Computed values

Within r2SCAN+U+rVV10, Cl8Mn2PbSr (No. 119) is found to have an electron effective mass m* of 1.10 m₀.

C13H14N4S (Pc) was studied in r2SCAN+rVV10, where its electron effective mass m* equals 17.00 m₀.

Within r2SCAN+rVV10, RbLaTeSe (R3m) is found to have an electron effective mass m* of 0.64 m₀.

C16H18N2O (No. 2) was studied in r2SCAN+rVV10, where its electron effective mass m* equals 18.00 m₀.

Within r²SCAN, AgO4W (No. 13) is found to have an electron effective mass m* of 2.80 m₀.

BaMnSe3Sr (No. 62) was studied in r2SCAN+rVV10, where its electron effective mass m* equals 0.65 m₀.

Within r²SCAN, Ba2Ga2MgP4 (No. 12) is found to have an electron effective mass m* of 0.47 m₀.

Within r2SCAN+U, CaCoO5Te (No. 15) is found to have an electron effective mass m* of 0.50 m₀.

CoCu2O7Ra2Y (No. 47) was studied in r2SCAN+U, where its electron effective mass m* equals 0.68 m₀.

IO8PaSc2 (No. 65) was studied in r²SCAN, where its electron effective mass m* equals 1.20 m₀.

Br6Cs2RbTl3 (No. 12) was studied in r2SCAN+rVV10, where its electron effective mass m* equals 0.48 m₀.

Within r²SCAN, phenacite-type lithium tungstate is found to have an electron effective mass m* of 28.00 m₀.

Within r2SCAN+rVV10, RbAgCdTe2 (I-4m2) is found to have an electron effective mass m* of 0.18 m₀.

Cl6Li4Zn (No. 9) was studied in r²SCAN, where its electron effective mass m* equals 0.50 m₀.

Within r²SCAN, InNaO6Se2 (No. 62) is found to have an electron effective mass m* of 0.91 m₀.

Cl4KPdRb (No. 47) was studied in r2SCAN+rVV10, where its electron effective mass m* equals 1.20 m₀.